Calculated properties

* gaseous Cr(CO)5(NCMe)⁺, doublet, cation of: (acetonitrile)pentacarbonylchromium: ωB97X-D3(BJ) Hirshfeld charge on the Cr atom 0.30 e, least positive Hirshfeld charge on one carbonyl ligand 0.08 e, most positive Hirshfeld charge on one carbonyl ligand 0.10 e, Hirshfeld charge on the acetonitrile ligand 0.27 e, Hirshfeld spin population on the Cr atom 0.88, lowest Hirshfeld spin population on one carbonyl ligand 0.01